Simulation summary

When an Mg atom dissolved interstitially in amorphous W36Si14N50 (relaxed from the largest voids, mean over sites) is calculated with PBEsol on r2SCAN geometries (remark: not checked against measurements; a learned potential made the glass), the solution energy referenced to bulk Mg is -1.64 eV.
We ran HSE06 hybrid DFT on N on O's site with added F near the interface of amorphous Al2O3 on amorphous InGaZnO4 (2.5 Å into the amorphous InGaZnO4 from interface 1) (remark: one site in one model) and found that its M_tot (spin) for charge state +4 is 0.00 Bohr magnetons.
When an ordered monolayer of the thiol C7H8S (R-SH → RS* + H*, R = benzyl, H* on a surface anion) on pristine (10-10) face of AlN is calculated with optB88-vdW on rev-vdW-DF2 geometries (remark: not checked against measurements; a small difference, which magnifies errors), the reaction energy per additional molecule as coverage goes from 2.59 to 3.24 nm⁻² (negative if favourable) is -3.0 eV and the reaction energy per additional molecule as coverage goes from 3.24 to 4.32 nm⁻² (negative if favourable) is -3.4 eV.
We ran r2SCAN meta-GGA on a Ga atom (with a share of the trapped electrons; neighbours O at 1.83, 1.85 and 1.88 Å; nearest metal Zn at 2.70 Å; 1.62 Å from the defect) at an O vacancy (charge 0; the missing O was bonded to 1 Ga and 2 Zn; nearest metals Zn at 1.6 Å, Zn at 1.6 Å, Ga at 1.6 Å, Zn at 3.3 Å and Zn at 3.4 Å) in amorphous ternary oxide containing gallium and zinc in a mole ratio of 1 to 2 (remark: such values missed their lab check; a learned potential made the glass; the sign means little, as η is near 1) and found that its nuclear quadrupole coupling constant C_Q of ⁷¹Ga is 5.5 MHz and its quadrupole asymmetry parameter η is 0.95.
When an O atom (of a hydroxyl; neighbours In at 2.21 Å (which has 5 O), In at 2.30 Å (5 O), In at 2.37 Å (6 O); H at 0.988 Å; 0.99 Å from the defect) at interstitial H (charge -1; as a hydroxyl; nearest metals In at 2.3 Å, In at 2.6 Å, In at 2.7 Å, In at 2.9 Å and In at 3.0 Å) in amorphous In2O3 is calculated with HSE06 on r2SCAN geometries (remark: such values missed their lab check; a learned potential made the glass; metals trap two of the electrons, and in HSE06 such forms are almost never as stable as charge +1; includes a lasting rearrangement of the glass), the C_Q(¹⁷O) is -6.09 MHz and the quadrupole asymmetry parameter η is 0.41.
When the complex formed by substitutional N on the P site and substitutional Si on the Ga site in zinc-blende gallium phosphide [#216] (charge 0, spin 1/2, about Cs symmetry, nucleus: Si with 1 N at 1.83 Å and 3 P at 2.32 to 2.33 Å, part of the defect and with the most spin) is calculated with DD-PBE0 on HSE06 geometries (remark: probably depends on the cell's size), the ∫(ρ↑ − ρ↓) dV over the atom's Voronoi cell is 0.107 electrons.
When the reaction AlH3(N(CH3)3)* → AlH3* + N(CH3)3* on Al/Co-terminated CoAl(110) precovered with 17.6 Co per nm² (0.91 nm² cell) is calculated with harmonic transition-state theory on r2SCAN+rVV10//rev-vdW-DF2 (remark: the same calculation in rev-vdW-DF2 missed its lab check on clean surfaces' barriers; the energy of spin polarization is rev-vdW-DF2's; an adsorbed state may be short-lived; it may split as it lands; the barrier may be far too high, as the path may not begin at the reactant's lowest pose; the path may rise further; only an estimate, as no saddle converged; the slab's lower magnetic state isn't used; may be too fast, as any rise to the separated fragments isn't counted; further bonds break past the saddle), the log₁₀ of the forward rate constant k_f (s⁻¹) at 200 °C is -24.9, the log₁₀ of the forward rate constant k_f (s⁻¹) at 300 °C is -18.4 and the log₁₀ of the forward rate constant k_f (s⁻¹) at 400 °C is -13.8.
We ran LAK on r2SCAN geometries on an O atom (bonded to 3 Ga at 1.85 to 1.99 Å) in amorphous In-Ga-Zn oxide (In:Ga:Zn = 1:4:1) (defect-free, quenched sample 5) (remark: such values missed their lab check; a learned potential made the glass) and found that its C_Q(¹⁷O) is 4.52 MHz.